Crystal  Symmetry  Functional  Mean Bader basin volume (Sr) [Å³]  Mean Bader basin volume (Ag) [Å³]  Mean Bader basin volume (Zn) [Å³]  Mean Bader basin volume (Sn) [Å³]
tetragonal Sr2Ag3Zn4Sn  No. 115  r2SCAN  20.0  25.3  19.3  27.9